Calculated properties

Mo(PF₃)₂* → Mo(PF₃)* + PF₃* on Mo(110) was studied in RPBE//rev-vdW-DF2 (remark: only an estimate, as no saddle converged), where its activation barrier from the adsorbed reactant equals 0.42 eV.
Within optB88-vdW//rev-vdW-DF2, the reaction Ru(acac)* → Ru* + acac* on Ru(10-15) (acac: acetylacetonate) (remark: the same calculation in rev-vdW-DF2 missed its lab check) is found to have an activation barrier from the adsorbed reactant of 0.52 eV.